Calculated properties

| Compound | Symmetry | Method | Formation energy [eV per atom] |
|---|---|---|---|
| Al$_{9}$P | P4/mmm | DFT-r2SCAN | 0.10 |
| TaAu$_{2}$ | P4/nmm | DFT-r2SCAN | -0.10 |
| Ru$_{2}$P$_{2}$S | Cmc2$_{1}$ | r2SCAN+rVV10 | -0.47 |
| InSbTe | Pnma | r2SCAN+rVV10 | -0.30 |
| LaSc$_{2}$N$_{3}$ | P2$_{1}$/m | DFT-r2SCAN | -1.88 |
| In$_{2}$B$_{3}$ | C2/m | DFT-r2SCAN | 0.04 |
| Ru$_{2}$SeS$_{3}$ | R$\bar{3}$ | r2SCAN+rVV10 | -0.65 |
| Ga3S7 | P-1 | r2SCAN+rVV10 | -0.59 |
| BaGeO$_{2}$(SO$_{4}$) | P2$_{1}$ | DFT-r2SCAN | -2.17 |
| SrCu2O3 | I41/amd | DFT-r2SCAN | -1.47 |
| Cr$_{4}$ZnGaC$_{2}$ | P6$_{3}$/mmc | DFT-r2SCAN | -0.03 |
| NaCoTaO$_{4}$ | P2$_{1}$/c | r2SCAN+U | -2.43 |
| NaSbO$_{3}$ | C2/c | DFT-r2SCAN | -1.74 |
| Sc2TiAl | I4/mmm | DFT-r2SCAN | -0.22 |
| Ta$_{5}$Co$_{2}$C$_{5}$ | I4/mmm | DFT-r2SCAN | -0.54 |
| LuMoO4 | C2/c | r2SCAN+U | -2.88 |